DFT results

At the ωB97M-V/C-PCM//B3LYP-D4 with no outer waters level, the reaction [Ga(H2O)6]³⁺ + C2H2O2S²⁻ ⇌ [Ga(C2H2O2S)(H2O)4]⁺ + 2 H2O in aqueous solution (ligand, in any protonation state: thioglycolate) (remark: the same calculation in ωB97M-V/SMD missed its lab check) shows a common logarithm of the equilibrium binding constant at 25 °C of 45.3.
At the ωB97M-V/C-PCM//B3LYP-D4 with no outer waters level, the reaction [Ru(H2O)6]³⁺ + C2H2O2S²⁻ ⇌ [Ru(C2H2O2S)(H2O)4]⁺ + 2 H2O in aqueous solution (ligand, in any protonation state: thioglycolate) (remark: the same calculation in ωB97M-V/SMD missed its lab check) shows a common logarithm of the equilibrium binding constant at 25 °C of 59.2.